Compound & Symmetry & Case & Functional & Result \\
\hline
AgCd3O4 & Pm-3m & (110) surface & DFT-r2SCAN & work function Φ 4.27 eV \\
Ca4Sn3Te7 & R-3m & Na on Ca's site & the study of a defect (r²SCAN+rVV10, against HSE06's band edges) & defect formation energy at mid-gap under the most favorable growth conditions -0.91 eV \\
NaMn3Ti2Ta2O12 & P-1, triclinic & - & DFT-r2SCAN & shear modulus of elasticity 97 GPa; E 250 GPa \\
CeTiO4 & I41/a, tetragonal & - & r²SCAN+U & net spin moment 0.00 μB per atom \\
Cd2BeTe3 & Cmc21, orthorhombic & - & r²SCAN+rVV10 & net spin moment 0.00 μB per atom \\
NaTaN2 & R-3m, rhombohedral & - & RPA on RPBE's orbitals, for r²SCAN+rVV10's lowest face & surface energy in the random phase approximation 0.99 J/m2 \\
RhBO3 & R-3c, rhombohedral & start: r²SCAN & GW (G0W0@r²SCAN) & calculated energy gap 2.66 eV \\
calcite-type SrCO3 & - & - & DFT-r2SCAN & net spin moment 0.00 μB per atom \\
In3Sb4Se3 & P-3m1 & - & DFT-r2SCAN & ρ_calc 5.26 g/cm3; formation energy with respect to competing phases 17 meV atom⁻¹; cohesive energy (E_coh) 2.88 eV per atom \\
SrW2O7 & P-1 & - & DFT-r2SCAN & compression modulus 68 GPa \\
CsThAgPo3 & Cmcm & elements: metals & r²SCAN+rVV10 & minimum anti-site pair energy 2.21 eV \\
NiAl2O4 & P4122, tetragonal & neutral missing oxygen atom & r²SCAN+U & change in total cell magnetization due to one vacancy 0.00 μB \\
Si2C & I-42d & - & DFT-HSE06 & calculated E_g (direct) 2.09 eV \\
ZnIn2GeN4 & Pmn21 & - & DFT-r2SCAN & E_f -0.19 eV per atom \\
SrSn2Bi & P4/mmm & neutral Bi vacancy & r²SCAN+rVV10 & change in total cell magnetization due to one vacancy 0.00 μB \\
Ca7Mn16SiAs16 & Cm, monoclinic & - & DFT-r2SCAN & compression modulus 56 GPa \\
Mn2TaAl & Fm-3m & - & DFT-r2SCAN & calculated energy gap 0.00 eV \\
Mn2ZnB2 & Cmmm, orthorhombic & - & DFT-r2SCAN & net spin moment 1.14 μB per atom \\
URu2Si2 & I4/mmm, tetragonal & - & DFT-r2SCAN & E_f -0.83 eV per atom \\
CdSc8In22TcS48 & R3 & - & DFT-r2SCAN & ρ_calc 4.39 g/cm3; formation energy with respect to competing phases 58 meV atom⁻¹; cohesive energy (E_coh) 4.00 eV per atom \\
LiMg5Ti12O30 & Amm2, orthorhombic & (031) facet, slab: large & DFT-r2SCAN & energy of fluorine adsorption with the regularized-restored SCAN (r²SCAN) functional 1.88 eV \\
BaIn2SiSe6 & I422 & - & HSE06+D3 & calculated energy gap 2.73 eV \\
AgAl2O4 & P21/m, monoclinic & - & DFT-PBEsol & fraction of the Wulff shape covered by the predominant {hkl} family 76 %; elongation of the crystal's equilibrium form 1.05 \\
BiBO3 & P213, cubic & - & DFT-r2SCAN & E_f -1.89 eV per atom \\